formula  system  functional  remark  result
Sn(NMe2)4 adsorbed on fluorinated anatase TiO2(101), with 5.2 terminal F and 5.2 bridging F per nm²  coverage 0.86 per nm², intact  r2SCAN+rVV10  the gap nearly closes, so it's sensitive to the cell and method; at best metastable, as a reacted form is lower in r2SCAN+rVV10  surface distortion energy 0.52 eV; E_def(adsorbate) 0.36 eV; E_int between the deformed adsorbate and surface -2.17 eV; nonlocal dispersion component of E_ads -0.63 eV
acetylacetone (enol) adsorbed on GaN(10-10), with one NH2 on each top Ga and one H on each top N  coverage 1.01 per nm², intact  r2SCAN+rVV10  at best metastable, as a reacted form is lower in r2SCAN+rVV10  surface distortion energy 0.07 eV; E_def(adsorbate) 0.01 eV; E_int between the deformed adsorbate and surface -0.69 eV; nonlocal dispersion component of E_ads -0.36 eV
AlEt3 adsorbed on bare In0.5Ga0.5As(110)  coverage 0.69 per nm², intact  r2SCAN+rVV10  the alloy is an ordered stand-in  surface distortion energy 0.63 eV; E_def(adsorbate) 2.51 eV; E_int between the deformed adsorbate and surface -4.73 eV; nonlocal dispersion component of E_ads -0.51 eV
MoCl5 adsorbed on fluorinated monoclinic HfO2(001), with 7.6 bridging F per nm²  coverage 0.95 per nm², intact  r2SCAN+rVV10  one of several forms of this termination; the surface is metastable, as it has a lower form  surface distortion energy 1.27 eV; E_def(adsorbate) 1.86 eV; E_int between the deformed adsorbate and surface -4.91 eV; nonlocal dispersion component of E_ads -0.71 eV; adsorption-induced change in zero-point energy 0.04 eV; harmonic wavenumber of the highest-frequency adsorbate mode 408 cm-1
InMe3 adsorbed on Ge(110), with one H on each top Ge atom  coverage 0.74 per nm², intact  r2SCAN+rVV10  -  surface distortion energy 0.01 eV; E_def(adsorbate) 0.02 eV; E_int between the deformed adsorbate and surface -0.52 eV; nonlocal dispersion component of E_ads -0.28 eV
TaCl₅ on O-precovered W(110) (half monolayer, threefold hollows, 2×1 periodicity)  coverage 0.88 per nm², intact  r2SCAN+rVV10  at best metastable, as a reacted form is lower in r2SCAN+rVV10  surface distortion energy 0.57 eV; E_def(adsorbate) 1.94 eV; E_int between the deformed adsorbate and surface -4.25 eV; nonlocal dispersion component of E_ads -0.80 eV; adsorption-induced change in zero-point energy 0.02 eV; harmonic wavenumber of the highest-frequency adsorbate mode 398 cm-1
MeOH adsorbed on AlN(10-10), with one F on each top Al and one H on each top N  coverage 1.08 per nm², intact  r2SCAN+rVV10  -  surface distortion energy 0.08 eV; E_def(adsorbate) 0.01 eV; E_int between the deformed adsorbate and surface -0.88 eV; nonlocal dispersion component of E_ads -0.16 eV; adsorption-induced change in zero-point energy 0.05 eV; harmonic wavenumber of the highest-frequency adsorbate mode 3752 cm-1
acetylacetone (enol) adsorbed on a free monolayer of MoSe2  coverage 0.66 per nm², intact  r2SCAN+rVV10  -  surface distortion energy 0.00 eV; E_def(adsorbate) 0.00 eV; E_int between the deformed adsorbate and surface -0.53 eV; nonlocal dispersion component of E_ads -0.37 eV